Computed values

| formula | symmetry | theory | remark | hole mass (harmonic mean over directions) [m_e] |
|---|---|---|---|---|
| orthorhombic CaZnO2 | Pnma, #62 | DFT (PBEsol) | doubtful | 1.290 |